Computed values

Ga2MgSiAs4 in I-4 was studied in r²SCAN+rVV10, where its V/N equals 22.9 Å3/atom.
IrScTe3 in Pna21 (NM calculation) was studied in DFT-r2SCAN, where its V/N equals 24.9 Å3/atom.